We ran ωB97M-V//ωB97X-D3(BJ) on the gas-phase dissociative electron attachment e⁻ + AsH2Cl → AsH2 + Cl⁻ (remark: not checked against measurements) and found that its thermodynamic threshold energy at 0 K is -0.45 eV. When slip by 1/6[11-2] on the (111) plane in BP (No. 216) (in the glide set, beside an intrinsic fault, as in twinning) is calculated with r2SCAN, the magnitude of the slip vector is 1.852 Å. We ran B2GP-PLYP-D3(BJ)//ωB97X-D3(BJ) on the gas-phase dissociative electron attachment e⁻ + SnCl3(OSiMe3) → SnCl3⁻ + OSiMe3 (remark: not checked against measurements) and found that its thermodynamic threshold energy at 0 K is -0.14 eV. When Cu(C) in 4H-SiC (on the 2a site with 4 Si neighbours at a mean 1.89 Å) is calculated with r2SCAN with HSE06 band edges (remark: a charge may not be stable; such peaks were too low in GaN; this method missed its lab check on levels), the photoluminescence peak energy for radiative recombination of a conduction-band electron with the defect in charge state +2 is 1.31 eV. When the aqueous half-reaction [Ir(OH)5(H2O)]⁻ + H⁺ + e⁻ ⇌ [Ir(OH)4(H2O)2]⁻ is calculated with r2SCAN-D4/SMD//B3LYP-D4 with no outer waters (remark: the same calculation in ωB97M-V/SMD missed its lab check; the method's mean absolute error on like measurements is 0.26 V), the E° vs SHE is -0.18 V. We ran optB86b-vdW on r2SCAN geometries on dissolved Au in TaSi2 (P6222) (rich limits set by the pure elements or spontaneous vacancies, ignoring other compounds) (remark: the same calculation in r2SCAN missed its lab check; this route is in doubt) and found that its activation energy for Ta-vacancy-mediated diffusion at equilibrium under Ta-rich conditions, referenced to the most stable site is 10.91 eV and its Q (V_Ta mechanism, equilibrium, Si-rich, from the most stable site) is 7.51 eV. We ran LAK on r2SCAN geometries on an O atom (bonded to 3 In and 1 Zn; 3.82 Å from the defect) at interstitial H (charge -1; as a hydroxyl; nearest metals Ga at 2.4 Å, Zn at 2.6 Å, Zn at 2.6 Å, In at 2.8 Å and Ga at 2.9 Å) in non-crystalline In–Ga–Zn oxide with [In]:[Ga]:[Zn] = 2:2:1 (remark: such values missed their lab check; a learned potential made the glass; it may ionize in a larger cell; metals trap two of the electrons, and in HSE06 such forms are almost never as stable as charge +1) and found that its electric quadrupole coupling constant C_Q of the O-17 nucleus is 2.57 MHz. We ran rev-vdW-DF2 on Al3Sc(111) (Al/Sc termination) with an N,N'-dimethylacetamidinate adlayer (2.03 nm² cell, Me-amd: N,N'-dimethylacetamidinate) (remark: a forced packing, past saturation) and found that its surface work function at 4.4 adsorbates/nm² is 2.32 eV and its layer-averaged Bader charge of the adsorbates at a surface density of 4.4 nm⁻² is -0.93 e. We ran scalar-relativistic Hartree-Fock on the tin–thallium neutral-atom pair in isolation (lowest electronic state found, head-on collision, by centre-of-mass energy) (remark: not checked against measurements) and found that its r_min at 300 eV is 1.038 Å, its r_min at 1000 eV is 0.775 Å and its r_min at 3000 eV is 0.569 Å. We ran ωB97M-V//r2SCAN+rVV10 on H2 adsorbed on amorphous Si3N4 with 4.3 NH2 and 4.3 NH per nm², carrying the product of Mo(C6H6)2 → Mo(C6H6)* + C6H6 (1.16 nm² cell) (remark: not checked against measurements; includes a rearrangement of the surface; one patch of a glass that a learned potential made; the adsorbed molecule has a nearly broken bond; the precursor's own reaction is doubtful; the slab has a lower form) and found that its non-dissociative adsorption energy (negative if bound) is -0.19 eV. We ran PBE0-D3(BJ)//ωB97X-D3(BJ) on the gas-phase dissociation RuEt(CO)2 → RuEt(CO) + CO (remark: not checked against measurements) and found that its BDE at 0 K is 2.02 eV. When a surface Si atom (bonded to 3 Co and Si, and to N of the adsorbate; 0.1 Å above the adsorbate-free surface's top heavy atom) beside intact adsorbed N2O on bare CoSi2(111), ending in a Si-Co-Si trilayer (coverage 0.91 per nm²) is calculated with RPBE ΔSCF on r2SCAN+rVV10 geometries (remark: its lab check passed, but had no case like this; at best metastable, as a reacted form is lower), the Si 2p3/2 binding energy (referenced to the Fermi level, calibrated to one measured line) is 99.58 eV and the silicon 2p3/2 core-electron binding energy shift (ΔCEBE) from the same level in the substrate is 0.08 eV. We ran PBEsol on rescaled r2SCAN geometries on a free-standing 0.78 nm thick (001) film of MoSi2 (I4/mmm) (6 atomic layers, both faces Si-terminated and cut 1.29 Å above the next Mo layer, with 9.7 Cl atoms/nm² adsorbed in an ordered layer on the top face) (remark: not checked against measurements; the adsorbed atoms are so close that they probably repel and overlap) and found that its chlorine adsorption energy ΔE_ads per adatom (referenced to ½ Cl2, negative if favorable, without zero-point correction) is -2.06 eV. When a H(i)-F(i) pair in cubic CaF2 (charge 0, atom: Ca with 9 F at 2.29 to 2.85 Å and 1 H at 2.43 Å, 2.4 Å from the defect) is calculated with r2SCAN ΔSCF (remark: such values missed their lab check, which had only other elements), the binding-energy shift of the Ca 2p photoemission peak from its position in the defect-free material is 0.23 eV, the initial-state contribution to the Ca 2p core-level shift relative to the perfect crystal is 0.28 eV and the final-state relaxation contribution to the Ca 2p BE shift from the perfect-lattice value is -0.05 eV. We ran HSE06-D3(BJ) on r2SCAN+rVV10 geometries on a bilayer of MoSSe (Se-Mo-S from the bottom) on WSe2 sliding from AbA BcB to AbA CaC stacking (sites lettered from the bottom, anions in capitals, strained to a common lattice) (remark: not checked against measurements) and found that its change in the electrostatic potential jump, upper minus lower vacuum is 78.5 mV and its reversible 2D polarisation P_⊥ (half the absolute change in perpendicular dipole moment per unit area) is 0.348 pC/m. We ran LAK on r2SCAN geometries on an O atom (neighbours Ga at 1.90 Å (which has 5 O), Ga at 1.92 Å (4 O), Zn at 2.11 Å (4 O), Zn at 2.22 Å (5 O); H at 2.15 Å; 2.15 Å from the defect) at interstitial H (charge 0; as H on metal; nearest metals Zn at 1.7 Å, Ga at 2.0 Å, In at 2.9 Å, In at 3.0 Å and Ga at 3.2 Å) in amorphous In-Ga-Zn oxide (In:Ga:Zn = 2:1:2) (remark: a learned potential made the glass; the structure isn't a minimum in HSE06; this form is never the stable one in HSE06) and found that its ¹⁷O isotropic hyperfine coupling constant is -39.7 MHz, its ¹⁷O hyperfine principal value (smallest in magnitude) is -15.1 MHz, its principal ¹⁷O hyperfine coupling constant of intermediate magnitude is -15.9 MHz and its ¹⁷O hyperfine principal value (largest in magnitude) is -87.9 MHz.